Simulation summary

intermetallic UAu$_{2}$ (space group P6/mmm), Ga replacing Au, 1 in 24 | rVV10 (remark: not the ground state) | average DOS within approximately ±0.4 eV of the Fermi level 1.504 states/eV per atom | spin polarization near E$_{F}$ 60.68 % | net μ$_{spin}$ per cell 27.7 μ_B | largest local magnetic moment (spin contribution) 1.963 μ_B
platinum (Pt), film with its surfaces parallel to the (111) planes, about 9 Å thick, with Ni for the outermost Pt | LDA | average DOS within approximately ±0.2 eV of the Fermi level 1.963 states/eV per atom | spin polarization near E$_{F}$ -61.90 % | largest local magnetic moment (spin contribution) 0.852 μ_B